Computed values

With r²SCAN+rVV10, we obtain for Rb2HgGeBr6 [R-3] a conduction-band effective mass parallel to the ab plane of 0.23 m_e and a me* along c of 0.28 m_e.